Simulation summary

| formula | symmetry | theory | remark | result |
|---|---|---|---|---|
| MgPb7SSe7 | P3m1, #156 | r2SCAN meta-GGA | - | directional harmonic mean hole mass ⟨1/mh*⟩⁻¹ 0.275 m_e |
| Tl2PtBr5F | I4mm | GGA-PBEsol | doubtful | directional harmonic mean hole mass ⟨1/mh*⟩⁻¹ 1.738 m_e |
| Ca4AsBiO | I4mm | vdW-DF | - | directional harmonic mean hole mass ⟨1/mh*⟩⁻¹ 0.275 m_e |
| Li2MgSiSe4 | I-4, #82 | OFR2 | doubtful | directional harmonic mean hole mass ⟨1/mh*⟩⁻¹ 1.121 m_e |
| Sr2GaNbO6 | I4/m, #87 | r2SCAN meta-GGA | doubtful | directional harmonic mean hole mass ⟨1/mh*⟩⁻¹ 1.445 m_e |
| Cs3SO4H | P-43m, #215 | r2SCAN meta-GGA | - | directional harmonic mean hole mass ⟨1/mh*⟩⁻¹ 0.594 m_e |
| Cs2Li2SSe | P4mm | r2SCAN meta-GGA | - | directional harmonic mean hole mass ⟨1/mh*⟩⁻¹ 1.178 m_e |
| ZnAlInO4 | Imma | r2SCAN meta-GGA | doubtful | directional harmonic mean hole mass ⟨1/mh*⟩⁻¹ 1.367 m_e |
| InGa2AlSb4 | Amm2 | r2SCAN meta-GGA | - | directional harmonic mean hole mass ⟨1/mh*⟩⁻¹ 0.079 m_e |
| CaBi2S4 | R-3m, #166 | rVV10 | - | directional harmonic mean hole mass ⟨1/mh*⟩⁻¹ 0.537 m_e; Voigt–Reuss–Hill shear modulus 24.31 GPa; E_VRH 60.93 GPa; single-crystal elastic constant C11 93.61 GPa; single-crystal elastic constant C12 27.84 GPa |
| Cd2Mg2S3Se | Amm2, #38 | r2SCAN meta-GGA | - | directional harmonic mean hole mass ⟨1/mh*⟩⁻¹ 0.524 m_e |
| WMo2S5Se | P3m1, #156 | GFN1-xTB (tight binding) | doubtful: it relaxed to a cell whose proportions differ from the given one's by over 8% | directional harmonic mean hole mass ⟨1/mh*⟩⁻¹ 0.668 m_e; Voigt–Reuss–Hill shear modulus 32.17 GPa; E_VRH 81.00 GPa; single-crystal elastic constant C11 166.7 GPa; single-crystal elastic constant C12 37.81 GPa |